First-principles data

| compound | space group | functional | calculated band gap [eV] |
|---|---|---|---|
| VPd2Au | R-3m | HISS | 0.00 |
| CsSe3Cl | R3m | HSE06@PBE | 2.13 |
| Rb2AuCuTe2 | C2/m | B3LYP | 2.77 |
| TaW$_{3}$S$_{4}$Te$_{4}$ | Pm, No. 6 | r2SCAN+D3(BJ) | 0.00 |